At the transition-state theory on RPBE//r²SCAN+rVV10 level, the etch step (*Si)SiBr3 + H2O(g) → *SiH + SiBr3(OH)(g) (H2O breaking the last Si-Si back bond) on H-Si(111) surface with each top Si atom singly terminated (A_cell = 1.15 nm²) (remark: r2SCAN+rVV10 missed its lab check on barriers) shows a log₁₀[r(1 Torr, 25 °C)/s⁻¹] for reaction from the gas phase (r per free site) of -27.5, a log₁₀[r(1 Torr, 250 °C)/s⁻¹] for reaction from the gas phase (r per free site) of -14.7 and a log₁₀[r(1 Torr, 600 °C)/s⁻¹] for reaction from the gas phase (r per free site) of -7.8.